Simulation summary

| crystal | symmetry | system | functional | remark | net spin moment of the cell [μB] | largest spin moment on one atom [μB] |
|---|---|---|---|---|---|---|
| orthorhombic BaHf$_{2}$O$_{6}$Pb | Amm2, orthorhombic | copper on the lead site (CuPb), 1/4 substitution | Hartree-Fock | - | 1 | 0.956 |
| hexagonal CaMo$_{6}$Te$_{6}$ | P$\bar{6}$, hexagonal | neutral native tellurium interstitial (Te$_{i}$), simulation box of 26 atoms | DFT-r2SCAN | doubtful: the moment doesn't fit the electron count, so bands are partly filled on this k-mesh | 1.333 | 0.750 |